KPb2UBr8 in P2/m; r2SCAN+U; average electron effective mass 0.78 mₑ
Mg2CoBr6 in P-31m; r2SCAN+U+rVV10; average electron effective mass 16.00 mₑ